crystal & space group & functional & result \\
\hline
FrAuSn₂ & Cmcm & r²SCAN & unscreened plasma energy of the conduction electrons 2.93 eV; minimum unscreened plasma energy over polarizations 0.69 eV; energy of the lowest plasmon mode 8.48 eV; onset of interband transitions 0.32 eV; solar absorptance of an opaque sample 55 %; T_vis of a 10 nm film 31 % \\
Pd₃Au₂In₈ & Cmmm & r²SCAN & unscreened plasma energy of the conduction electrons 6.25 eV; minimum unscreened plasma energy over polarizations 5.90 eV; energy of the lowest plasmon mode 11.52 eV; −Re(ε)/Im(ε) at a wavelength of 633 nm 0.41; solar absorptance of an opaque sample 27 %; T_vis of a 10 nm film 21 % \\
Sr2Zn3InAl4 & P-4m2 & r²SCAN & unscreened plasma energy of the conduction electrons 5.12 eV; minimum unscreened plasma energy over polarizations 4.28 eV; energy of the lowest plasmon mode 12.13 eV; solar absorptance of an opaque sample 41 %; T_vis of a 10 nm film 20 %; hyperbolic bandwidth 0.00 eV \\
IrGe₂ & Pnnm & r²SCAN & unscreened plasma energy of the conduction electrons 5.05 eV; minimum unscreened plasma energy over polarizations 3.81 eV; energy of the lowest plasmon mode 18.88 eV; solar absorptance of an opaque sample 51 %; T_vis of a 10 nm film 37 %; hyperbolic bandwidth 0.00 eV \\
La₂Pt₆P & C2/m & r²SCAN & unscreened plasma energy of the conduction electrons 3.36 eV; minimum unscreened plasma energy over polarizations 2.94 eV; energy of the lowest plasmon mode 12.51 eV; −Re(ε)/Im(ε) at a wavelength of 633 nm 0.06; solar absorptance of an opaque sample 44 %; T_vis of a 10 nm film 25 % \\
Na₂CuSe₂ & Cmc2₁ & r²SCAN & unscreened plasma energy of the conduction electrons 2.15 eV; minimum unscreened plasma energy over polarizations 1.21 eV; energy of the lowest plasmon mode 1.71 eV; energy width of the transparent range above the plasmon 0.12 eV; solar absorptance of an opaque sample 70 %; T_vis of a 10 nm film 81 % \\
Ca2Au7Al3 & P2/m & r²SCAN & unscreened plasma energy of the conduction electrons 5.58 eV; minimum unscreened plasma energy over polarizations 4.79 eV; energy of the lowest plasmon mode 10.64 eV; −Re(ε)/Im(ε) at a wavelength of 633 nm 1.5; solar absorptance of an opaque sample 27 %; T_vis of a 10 nm film 44 % \\
Rh₅Ir₆Cu & Immm & r²SCAN & unscreened plasma energy of the conduction electrons 4.67 eV; minimum unscreened plasma energy over polarizations 4.29 eV; −Re(ε)/Im(ε) at a wavelength of 633 nm 0.90; solar absorptance of an opaque sample 19 %; T_vis of a 10 nm film 9 %; hyperbolic bandwidth 0.00 eV \\
Sr₅Pt₂Ag & I4/mcm & r²SCAN & unscreened plasma energy of the conduction electrons 2.41 eV; minimum unscreened plasma energy over polarizations 2.21 eV; energy of the lowest plasmon mode 5.33 eV; −Re(ε)/Im(ε) at a wavelength of 633 nm 0.50; solar absorptance of an opaque sample 44 %; T_vis of a 10 nm film 43 % \\
Sc₄PdAgZn₂ & R3̄m & r²SCAN & unscreened plasma energy of the conduction electrons 4.79 eV; minimum unscreened plasma energy over polarizations 4.68 eV; energy of the lowest plasmon mode 12.69 eV; −Re(ε)/Im(ε) at a wavelength of 633 nm 0.18; solar absorptance of an opaque sample 44 %; T_vis of a 10 nm film 46 % \\
TaNiZn & Pmma & r²SCAN & unscreened plasma energy of the conduction electrons 4.32 eV; minimum unscreened plasma energy over polarizations 2.23 eV; energy of the lowest plasmon mode 16.99 eV; solar absorptance of an opaque sample 41 %; T_vis of a 10 nm film 19 %; hyperbolic bandwidth 0.00 eV \\
Zr₂AuZn & P4/mmm & r²SCAN & unscreened plasma energy of the conduction electrons 5.12 eV; minimum unscreened plasma energy over polarizations 4.60 eV; energy of the lowest plasmon mode 13.71 eV; −Re(ε)/Im(ε) at a wavelength of 633 nm 0.29; solar absorptance of an opaque sample 39 %; T_vis of a 10 nm film 32 % \\
YMgInAl & Pmmm & r²SCAN & unscreened plasma energy of the conduction electrons 5.05 eV; minimum unscreened plasma energy over polarizations 4.93 eV; energy of the lowest plasmon mode 12.95 eV; −Re(ε)/Im(ε) at a wavelength of 633 nm 0.00; solar absorptance of an opaque sample 40 %; T_vis of a 10 nm film 15 % \\
LaCo₂Ga₉ & P6/mmm & r²SCAN & unscreened plasma energy of the conduction electrons 2.22 eV; minimum unscreened plasma energy over polarizations 2.10 eV; energy of the lowest plasmon mode 14.32 eV; solar absorptance of an opaque sample 39 %; T_vis of a 10 nm film 14 %; hyperbolic bandwidth 0.00 eV \\
LaGa₅ & I4/mmm & r²SCAN & unscreened plasma energy of the conduction electrons 3.84 eV; minimum unscreened plasma energy over polarizations 2.02 eV; energy of the lowest plasmon mode 13.65 eV; −Re(ε)/Im(ε) at a wavelength of 633 nm 0.16; solar absorptance of an opaque sample 35 %; T_vis of a 10 nm film 17 % \\
Zr₃NiAl₂N & Fd3̄m & r²SCAN & unscreened plasma energy of the conduction electrons 1.65 eV; energy of the lowest plasmon mode 17.40 eV; solar absorptance of an opaque sample 46 %; T_vis of a 10 nm film 26 %; ⟨ε_2^inter⟩ (800–2500 nm) 40 \\
Sc₂CuAl₃ & Pmm2 & r²SCAN & unscreened plasma energy of the conduction electrons 4.27 eV; minimum unscreened plasma energy over polarizations 3.72 eV; energy of the lowest plasmon mode 14.48 eV; −Re(ε)/Im(ε) at a wavelength of 633 nm 0.28; solar absorptance of an opaque sample 43 %; T_vis of a 10 nm film 34 % \\
LaZn₃Ge & Cmcm & r²SCAN & unscreened plasma energy of the conduction electrons 4.57 eV; minimum unscreened plasma energy over polarizations 4.17 eV; energy of the lowest plasmon mode 13.55 eV; solar absorptance of an opaque sample 43 %; T_vis of a 10 nm film 22 %; hyperbolic bandwidth 0.00 eV \\
Sc₂AuN & Cmcm & r²SCAN & unscreened plasma energy of the conduction electrons 3.09 eV; minimum unscreened plasma energy over polarizations 2.02 eV; energy of the lowest plasmon mode 12.00 eV; solar absorptance of an opaque sample 53 %; T_vis of a 10 nm film 37 %; hyperbolic bandwidth 0.00 eV \\
Ni₅SiSb & P4/mmm & r²SCAN & unscreened plasma energy of the conduction electrons 3.76 eV; energy of the lowest plasmon mode 18.40 eV; −Re(ε)/Im(ε) at a wavelength of 633 nm 0.43; solar absorptance of an opaque sample 40 %; T_vis of a 10 nm film 31 %; hyperbolic bandwidth 0.00 eV \\
BaAg₃Sn₂ & C2/m & r²SCAN & unscreened plasma energy of the conduction electrons 3.67 eV; minimum unscreened plasma energy over polarizations 2.53 eV; energy of the lowest plasmon mode 10.10 eV; solar absorptance of an opaque sample 46 %; T_vis of a 10 nm film 31 %; hyperbolic bandwidth 0.00 eV \\
Nb₃CP & Cmcm & r²SCAN & unscreened plasma energy of the conduction electrons 4.49 eV; minimum unscreened plasma energy over polarizations 3.46 eV; energy of the lowest plasmon mode 21.09 eV; solar absorptance of an opaque sample 39 %; T_vis of a 10 nm film 22 %; hyperbolic bandwidth 0.00 eV \\
tricopper silicide (Cu₃Si) & Pmmm & r²SCAN & unscreened plasma energy of the conduction electrons 7.84 eV; minimum unscreened plasma energy over polarizations 6.96 eV; energy of the lowest plasmon mode 17.38 eV; −Re(ε)/Im(ε) at a wavelength of 633 nm 0.78; solar absorptance of an opaque sample 26 %; T_vis of a 10 nm film 27 % \\
Sr₂IrZn₂ & C2/m & r²SCAN & unscreened plasma energy of the conduction electrons 3.23 eV; minimum unscreened plasma energy over polarizations 2.94 eV; energy of the lowest plasmon mode 6.31 eV; −Re(ε)/Im(ε) at a wavelength of 633 nm 0.06; solar absorptance of an opaque sample 46 %; T_vis of a 10 nm film 34 % \\
Pd₂₀Sb₇ & R3̄ & r²SCAN & unscreened plasma energy of the conduction electrons 3.02 eV; minimum unscreened plasma energy over polarizations 2.57 eV; −Re(ε)/Im(ε) at a wavelength of 633 nm 0.26; solar absorptance of an opaque sample 39 %; T_vis of a 10 nm film 31 %; ⟨ε_2^inter⟩ (800–2500 nm) 44 \\
La₄AsP₂O & Cmcm & r2SCAN+rVV10 & unscreened plasma energy of the conduction electrons 2.11 eV; minimum unscreened plasma energy over polarizations 0.91 eV; energy of the lowest plasmon mode 12.52 eV; solar absorptance of an opaque sample 69 %; T_vis of a 10 nm film 48 %; hyperbolic bandwidth 0.03 eV \\
Er₂MgGe₂ & P4/mbm & r²SCAN & unscreened plasma energy of the conduction electrons 2.81 eV; minimum unscreened plasma energy over polarizations 2.46 eV; energy of the lowest plasmon mode 15.12 eV; solar absorptance of an opaque sample 53 %; T_vis of a 10 nm film 22 %; hyperbolic bandwidth 0.00 eV \\
RhPtZnIn & Pmmm & r²SCAN & unscreened plasma energy of the conduction electrons 5.14 eV; minimum unscreened plasma energy over polarizations 4.31 eV; energy of the lowest plasmon mode 15.34 eV; −Re(ε)/Im(ε) at a wavelength of 633 nm 0.22; solar absorptance of an opaque sample 40 %; T_vis of a 10 nm film 30 % \\
CaIn₂Sb & P4/mmm & r2SCAN+rVV10 & unscreened plasma energy of the conduction electrons 6.37 eV; minimum unscreened plasma energy over polarizations 6.08 eV; energy of the lowest plasmon mode 11.89 eV; −Re(ε)/Im(ε) at a wavelength of 633 nm 0.94; solar absorptance of an opaque sample 24 %; T_vis of a 10 nm film 23 % \\
SrPt₄Tl & F4̄3m & r²SCAN & unscreened plasma energy of the conduction electrons 3.82 eV; energy of the lowest plasmon mode 10.03 eV; solar absorptance of an opaque sample 43 %; T_vis of a 10 nm film 16 %; ⟨ε_2^inter⟩ (800–2500 nm) 33 \\
Cu₂Au₈In & C2/m & r²SCAN & unscreened plasma energy of the conduction electrons 7.44 eV; minimum unscreened plasma energy over polarizations 7.23 eV; −Re(ε)/Im(ε) at a wavelength of 633 nm 1.9; solar absorptance of an opaque sample 22 %; T_vis of a 10 nm film 45 %; hyperbolic bandwidth 0.00 eV \\
Y2Au4InGa3 & P-4m2 & r²SCAN & unscreened plasma energy of the conduction electrons 5.61 eV; minimum unscreened plasma energy over polarizations 5.49 eV; energy of the lowest plasmon mode 12.03 eV; −Re(ε)/Im(ε) at a wavelength of 633 nm 0.41; solar absorptance of an opaque sample 37 %; T_vis of a 10 nm film 32 % \\